Calculated properties

Mo_Si defect 1.6 Å beneath the Ni/Si-terminated (010) surface of NiSi, lattice parameters b < a < c / rev-vdW-DF2 (remark: a host atom moved far off its site; metastable, as a structure with a displaced host atom lies lower) / perpendicular height of molybdenum measured from the outermost atoms of the clean surface: -1.34 angstrom / distance of Mo from the ideal lattice position: 0.67 angstrom / nearest Mo–Ni separation: 2.38 angstrom / nearest Mo–Si separation: 2.40 angstrom / Bader charge of the molybdenum atom: 0.37 e / largest shift in a host atom's position: 1.50 angstrom
substitutional Mo on a top-layer Si site of the Si/Ti-terminated C54 TiSi2(131) surface, indices refer to a cell with a < b < c / rev-vdW-DF2 / perpendicular height of molybdenum measured from the outermost atoms of the clean surface: -0.18 angstrom / distance of Mo from the ideal lattice position: 0.23 angstrom / nearest Mo–Ti separation: 2.51 angstrom / nearest Mo–Si separation: 2.62 angstrom / Bader charge of the molybdenum atom: -0.27 e / largest shift in a host atom's position: 0.14 angstrom